First-principles data

ωB97M-V//r2SCAN+rVV10 gives tricarbonyl(2,3-dimethylbutadiene)ruthenium adsorbed on a full inhibitor layer of (dimethylamino)trimethylsilane (bound by SiMe3(NMe2) + H* → SiC3H9* + C2H7N; 2.8 per nm²) on amorphous SiO2 surface bearing 4.1 OH groups per nm² (A = 1.45 nm² per cell) (remark: not checked against measurements; one patch of a glass that a learned potential made; the slab has a lower form) a molecular adsorption energy (negative if bound) of -0.64 eV.